Simulation summary

hydrogenated amorphous silicon carbonitride (a-SiCN:H, 39 at.% H, Si36N22C28H54 cell), reaction Si-H + H2 → Si-H + H2 of one molecule with one Si-H bond, site-averaged over 3 representative bonds by PBE0-D3(BJ) on r²SCAN+rVV10 geometries (remark: the same calculation in r2SCAN+rVV10 missed its lab check on reaction energies; the glass is a bond-switching model; an exchange, so it measures only a rearrangement of the glass) => ΔE_rxn (vs. free molecule + empty glass, by-product removed to the gas phase, negative = favourable) 0.00 eV
Al6Re (Cmcm), r2SCAN structure, axes b < a < c by LAK => (ρ₀λ)_a, constant mean free path 50.4 ×10⁻¹⁶ Ω m², ρ₀λ product along b (constant mean free path approximation) 26.5 ×10⁻¹⁶ Ω m², ρ₀λ product along c (constant mean free path approximation) 21.7 ×10⁻¹⁶ Ω m², ratio λ/⟨σ⟩ of mean free path to direction-averaged conductivity (constant λ) 28.9 ×10⁻¹⁶ Ω m²
tetragonal HfO2:Ti (P42/nmc, Ti at 6.25% of cations), in-plane cell vectors of the polar phase's (111) plane scaled by -1% biaxial strain, own orientation of lowest energy, one special quasi-random Hf30Ti2O64 cell by DFT (LDA) (remark: not checked against measurements; the tetragonal cell is distorted, and is tetragonal only on average) => one third of the trace of the optical dielectric tensor 5.25
a-In–Ga–Zn–O with cation ratio In:Ga:Zn = 4:1:1, Zn atom (bonded to 4 O; 2.60 Å from the defect) at interstitial H (charge -1; as a hydroxyl; nearest metals In at 2.4 Å, Zn at 2.6 Å, In at 2.8 Å, In at 2.8 Å and In at 3.1 Å) by DFT-r2SCAN (remark: not checked against measurements; a learned potential made the glass; metals trap two of the electrons, and in HSE06 such forms are almost never as stable as charge +1; includes a lasting rearrangement of the glass; without the cell's charged background, about 0.2 eV higher per unit of positive charge; with the core hole its sign may differ) => initial-state zinc 1s core-electron binding energy minus its mean value in the film without defects -0.16 eV, defect-induced initial-state shift in the Zn 1s binding energy of the same atom -0.13 eV